{"formula": "C5H6AgClN2O4", "sg": "No. 2", "xc": "r²SCAN+rVV10", "avg. Bader vol. (Ag) [Å³]": 21.0, "avg. Bader vol. (C) [Å³]": 9.9, "avg. Bader vol. (O) [Å³]": 16.5, "avg. Bader vol. (N) [Å³]": 12.6, "avg. Bader vol. (H) [Å³]": 5.3, "avg. Bader vol. (Cl) [Å³]": 5.5}
{"formula": "Bi7Ta3O18", "sg": "P1", "xc": "DFT-r2SCAN", "avg. Bader vol. (Bi) [Å³]": 18.8, "avg. Bader vol. (Ta) [Å³]": 9.1, "avg. Bader vol. (O) [Å³]": 14.0}
{"formula": "Ca2Pd2Bi3", "sg": "No. 12", "xc": "r²SCAN+rVV10", "avg. Bader vol. (Ca) [Å³]": 15.4, "avg. Bader vol. (Pd) [Å³]": 25.6, "avg. Bader vol. (Bi) [Å³]": 31.9}
{"formula": "Ca8As5S", "sg": "I-4", "xc": "r²SCAN+rVV10", "avg. Bader vol. (Ca) [Å³]": 14.4, "avg. Bader vol. (As) [Å³]": 39.2, "avg. Bader vol. (S) [Å³]": 33.9}
{"formula": "Sc5TiRu6", "sg": "No. 71", "xc": "DFT-r2SCAN", "avg. Bader vol. (Sc) [Å³]": 9.9, "avg. Bader vol. (Ti) [Å³]": 9.8, "avg. Bader vol. (Ru) [Å³]": 22.0}
{"formula": "DyMnB4", "sg": "No. 55", "xc": "DFT-r2SCAN", "avg. Bader vol. (Dy) [Å³]": 13.3, "avg. Bader vol. (Mn) [Å³]": 9.6, "avg. Bader vol. (B) [Å³]": 8.8}
{"formula": "Y5ScAs6", "sg": "C2/m", "xc": "DFT-r2SCAN", "avg. Bader vol. (Y) [Å³]": 15.4, "avg. Bader vol. (Sc) [Å³]": 11.8, "avg. Bader vol. (As) [Å³]": 33.2}
{"formula": "Mg3AuSn", "sg": "No. 51", "xc": "DFT-r2SCAN", "avg. Bader vol. (Mg) [Å³]": 7.7, "avg. Bader vol. (Au) [Å³]": 41.3, "avg. Bader vol. (Sn) [Å³]": 43.6}
{"formula": "YRhCu", "sg": "P-6m2", "xc": "DFT-r2SCAN", "avg. Bader vol. (Y) [Å³]": 15.0, "avg. Bader vol. (Rh) [Å³]": 23.9, "avg. Bader vol. (Cu) [Å³]": 16.9}
{"formula": "YScMg2", "sg": "No. 225", "xc": "DFT-r2SCAN", "avg. Bader vol. (Y) [Å³]": 23.1, "avg. Bader vol. (Sc) [Å³]": 19.2, "avg. Bader vol. (Mg) [Å³]": 29.7}
{"formula": "Ca8AuSb5", "sg": "No. 82", "xc": "r²SCAN+rVV10", "avg. Bader vol. (Ca) [Å³]": 15.3, "avg. Bader vol. (Au) [Å³]": 42.2, "avg. Bader vol. (Sb) [Å³]": 49.8}
{"formula": "Sr2ScO4", "sg": "No. 139", "xc": "DFT-r2SCAN", "avg. Bader vol. (Sr) [Å³]": 17.3, "avg. Bader vol. (Sc) [Å³]": 7.8, "avg. Bader vol. (O) [Å³]": 15.7}
{"formula": "C10H8Br2Cl2CuN2", "sg": "No. 14", "xc": "r²SCAN+rVV10", "avg. Bader vol. (N) [Å³]": 12.0, "avg. Bader vol. (H) [Å³]": 5.7, "avg. Bader vol. (Cu) [Å³]": 11.0, "avg. Bader vol. (C) [Å³]": 10.2, "avg. Bader vol. (Br) [Å³]": 34.1, "avg. Bader vol. (Cl) [Å³]": 29.6}
{"formula": "ordered RuSe0.5S1.5", "sg": "No. 4", "xc": "DFT-r2SCAN", "avg. Bader vol. (Ru) [Å³]": 14.1, "avg. Bader vol. (Se) [Å³]": 17.3, "avg. Bader vol. (S) [Å³]": 16.0}
{"formula": "NaFeCl14", "sg": "No. 1", "xc": "r²SCAN+rVV10", "avg. Bader vol. (Na) [Å³]": 9.7, "avg. Bader vol. (Fe) [Å³]": 8.9, "avg. Bader vol. (Cl) [Å³]": 27.9}
{"formula": "ScZrSe2", "sg": "No. 44", "xc": "DFT-r2SCAN", "avg. Bader vol. (Sc) [Å³]": 12.0, "avg. Bader vol. (Zr) [Å³]": 17.6, "avg. Bader vol. (Se) [Å³]": 25.9}
{"formula": "Li2CuRhF8", "sg": "No. 65", "xc": "r²SCAN+U", "avg. Bader vol. (Li) [Å³]": 3.0, "avg. Bader vol. (Cu) [Å³]": 9.3, "avg. Bader vol. (Rh) [Å³]": 10.4, "avg. Bader vol. (F) [Å³]": 13.3}
{"formula": "NbV2Rh3", "sg": "No. 123", "xc": "DFT-r2SCAN", "avg. Bader vol. (Nb) [Å³]": 13.9, "avg. Bader vol. (V) [Å³]": 9.7, "avg. Bader vol. (Rh) [Å³]": 17.5}
{"formula": "CsNa2LiCl4", "sg": "No. 63", "xc": "r²SCAN+rVV10", "avg. Bader vol. (Cs) [Å³]": 36.0, "avg. Bader vol. (Na) [Å³]": 9.5, "avg. Bader vol. (Li) [Å³]": 3.4, "avg. Bader vol. (Cl) [Å³]": 35.8}
{"formula": "CaNiCuSi2", "sg": "No. 119", "xc": "DFT-r2SCAN", "avg. Bader vol. (Ca) [Å³]": 12.6, "avg. Bader vol. (Ni) [Å³]": 15.0, "avg. Bader vol. (Cu) [Å³]": 14.5, "avg. Bader vol. (Si) [Å³]": 17.8}
{"formula": "Li2ZnSnSe4", "sg": "Pc", "xc": "DFT-r2SCAN", "avg. Bader vol. (Li) [Å³]": 3.9, "avg. Bader vol. (Zn) [Å³]": 14.9, "avg. Bader vol. (Sn) [Å³]": 21.2, "avg. Bader vol. (Se) [Å³]": 38.8}
{"formula": "C8H12Cl2N6O4", "sg": "No. 15", "xc": "r²SCAN+rVV10", "avg. Bader vol. (C) [Å³]": 6.6, "avg. Bader vol. (H) [Å³]": 2.6, "avg. Bader vol. (O) [Å³]": 15.9, "avg. Bader vol. (N) [Å³]": 15.4, "avg. Bader vol. (Cl) [Å³]": 24.8}
{"formula": "(NH4)2Pd(C2O4)2·2H2O", "sg": "No. 14", "xc": "r²SCAN+rVV10", "avg. Bader vol. (N) [Å³]": 15.2, "avg. Bader vol. (H) [Å³]": 2.4, "avg. Bader vol. (Pd) [Å³]": 19.2, "avg. Bader vol. (C) [Å³]": 4.7, "avg. Bader vol. (O) [Å³]": 16.2}
{"formula": "VSbSe4", "sg": "No. 12", "xc": "r²SCAN+rVV10", "avg. Bader vol. (V) [Å³]": 10.3, "avg. Bader vol. (Sb) [Å³]": 18.1, "avg. Bader vol. (Se) [Å³]": 29.4}
{"formula": "Ni3Cu", "sg": "No. 44", "xc": "DFT-r2SCAN", "avg. Bader vol. (Ni) [Å³]": 10.8, "avg. Bader vol. (Cu) [Å³]": 10.5}
{"formula": "Zr2CuGe2", "sg": "No. 12", "xc": "DFT-r2SCAN", "avg. Bader vol. (Zr) [Å³]": 15.6, "avg. Bader vol. (Cu) [Å³]": 14.4, "avg. Bader vol. (Ge) [Å³]": 20.3}
{"formula": "La6ZrO12", "sg": "No. 148", "xc": "DFT-r2SCAN", "avg. Bader vol. (La) [Å³]": 18.7, "avg. Bader vol. (Zr) [Å³]": 10.7, "avg. Bader vol. (O) [Å³]": 15.6}
{"formula": "MgZn2Ga8", "sg": "No. 12", "xc": "DFT-r2SCAN", "avg. Bader vol. (Mg) [Å³]": 6.5, "avg. Bader vol. (Zn) [Å³]": 15.2, "avg. Bader vol. (Ga) [Å³]": 19.2}
{"formula": "CsAgCu2S2", "sg": "No. 12", "xc": "r²SCAN+rVV10", "avg. Bader vol. (Cs) [Å³]": 38.1, "avg. Bader vol. (Ag) [Å³]": 27.2, "avg. Bader vol. (Cu) [Å³]": 19.0, "avg. Bader vol. (S) [Å³]": 30.2}
{"formula": "CaAu2GaAl", "sg": "No. 129", "xc": "DFT-r2SCAN", "avg. Bader vol. (Ca) [Å³]": 14.4, "avg. Bader vol. (Au) [Å³]": 30.5, "avg. Bader vol. (Ga) [Å³]": 17.0, "avg. Bader vol. (Al) [Å³]": 8.7}
{"formula": "K4NiO4", "sg": "No. 137", "xc": "r²SCAN+U", "avg. Bader vol. (K) [Å³]": 19.4, "avg. Bader vol. (Ni) [Å³]": 8.7, "avg. Bader vol. (O) [Å³]": 18.1}
{"formula": "Ca4Mg3Cu2", "sg": "No. 12", "xc": "DFT-r2SCAN", "avg. Bader vol. (Ca) [Å³]": 20.0, "avg. Bader vol. (Mg) [Å³]": 34.7, "avg. Bader vol. (Cu) [Å³]": 34.5}